{"formula": "CsCaH2F", "sg": "P4/mmm, tetragonal", "xc": "RPA@r2SCAN", "formation energy per atom [eV atom⁻¹]": -1.57}
{"formula": "Mo2CuC", "sg": "P63/mmc, hexagonal", "xc": "r2SCAN+SOC", "formation energy per atom [eV atom⁻¹]": 0.13}
{"formula": "ordered Hg0.2Zn0.8S0.2Se0.8", "sg": "I-4m2, tetragonal", "xc": "MS1", "remark": "doubtful: it includes the strain energy of another functional's geometry", "formation energy per atom [eV atom⁻¹]": -0.59}
{"formula": "ScSeCl", "sg": "Pmmn, orthorhombic", "xc": "LDA", "formation energy per atom [eV atom⁻¹]": -2.02}
{"formula": "ZrHfZn", "sg": "I4mm, tetragonal", "xc": "PET-MAD-S 1.6 (machine-learned potential)", "formation energy per atom [eV atom⁻¹]": -0.21}
{"formula": "Ta2WAl3", "sg": "R-3m, rhombohedral", "xc": "PBEsol", "formation energy per atom [eV atom⁻¹]": -0.15}
{"formula": "ordered Ba0.5Sr0.5AgSb0.75As0.25", "sg": "Cm, monoclinic", "xc": "PBEsol", "remark": "doubtful: it relaxed to a cell whose proportions differ from the given one's by over 8%", "formation energy per atom [eV atom⁻¹]": -0.78}
{"formula": "Ag2InScSe3S", "sg": "P1, triclinic", "xc": "PBEsol", "formation energy per atom [eV atom⁻¹]": -0.67}
{"formula": "Na2LiWO3F3", "sg": "R3, rhombohedral", "xc": "r2SCAN", "formation energy per atom [eV atom⁻¹]": -2.73}
{"formula": "ZrNiAgAl", "sg": "P-3m1, trigonal", "xc": "r2SCAN", "formation energy per atom [eV atom⁻¹]": -0.38}
{"formula": "HfSiC2", "sg": "R3m", "xc": "SevenNet-0 (machine-learned potential)", "formation energy per atom [eV atom⁻¹]": -0.19}
{"formula": "Mg2ScPd3", "sg": "P4/mmm, tetragonal", "xc": "BEEF-vdW", "formation energy per atom [eV atom⁻¹]": -0.79}
{"formula": "AuGaSe2", "sg": "R-3m, rhombohedral", "xc": "HSE06", "formation energy per atom [eV atom⁻¹]": -0.37}
{"formula": "MgZn2SeTe2", "sg": "Imm2", "xc": "PET-OMAD-S+D3(BJ) (machine-learned potential)", "formation energy per atom [eV atom⁻¹]": -0.57}
{"formula": "K4GaBr5", "sg": "I4, tetragonal", "xc": "LDA", "formation energy per atom [eV atom⁻¹]": -1.74}
{"formula": "CuGeAs2", "sg": "I-42d, tetragonal", "xc": "r2SCAN", "formation energy per atom [eV atom⁻¹]": -0.03}